First-principles data

compound; system; theory; remark; result
gas-phase dissociation MoCl2(NCMe) → MoCl2 + MeCN; NCMe: acetonitrile; r2SCAN-D4//ωB97X-D3(BJ); not checked against measurements; bond dissociation energy at 0 K 1.92 eV
1 ML H(fcc)/Ru(0001); "Cl atom (in ClF; bonded to F, and to Ru of the surface) of reacted ClF3 (split into ClF2 (on Ru) and F (on Ru)), surface coverage 0.99 nm⁻²"; RPBE ΔSCF on r2SCAN+rVV10 geometries; "not checked against measurements; other products may be lower"; core-level Cl 2p3/2 binding-energy shift (relative to Cl bonded to 3 F in gaseous ClF3, after adding the adsorbate-free surface's work function) -8.42 eV
polar orthorhombic (Pca21) Hf0.5Zr0.5O2 with Y on 12.5% of the cation sites and compensating vacancies on 3.12% of the O sites; (111) film at -2% biaxial strain, one quasi-random Hf14Zr14Y4O62 cell, single domain, axis 1 the long one and 3 along the polarization as counted from fluorite; DFT-LDA; not checked against measurements; "elastic constant C11 388 GPa; elastic constant C22 409 GPa; elastic constant C33 408 GPa; elastic constant C23 154 GPa; elastic constant C13 153 GPa; elastic constant C12 178 GPa"
5-layer stack of WS2 in AbA CaC BcB CaC AcA stacking; stacking listed bottom to top, anions in uppercase; rev-vdW-DF2 with spin-orbit coupling; not checked against measurements; "valence band maximum relative to the vacuum above (at Γ) -5.369 eV; share of the valence band maximum on layer 1 from the bottom 10 %; share of the valence band maximum on layer 2 from the bottom 32 %; share of the valence band maximum on layer 3 from the bottom 31 %; share of the valence band maximum on layer 4 from the bottom 22 %; share of the valence band maximum on layer 5 from the bottom 5 %"